1. ordered CuAl0.5In0.5W2O8 (space group C2, #5): PBE+U (remark: doubtful: it includes the strain energy of another functional's geometry) formation energy referenced to the C2/c phases of CuInW2O8 and CuAlW2O8 11.64 meV/atom